First-principles data

crystal & space group & theory & remark & energy of mixing ΔE$_{mix}$ (reference states: Sn$_6$SiO$_8$ and Pb$_6$SiO$_8$, both in space group F-43m) [meV/atom] \\
\hline
O8 Pb5 Si1 Sn1 & Imm2 & r2SCAN meta-GGA & doubtful: the cell and its end members may not have kept one structure & -7.345 \\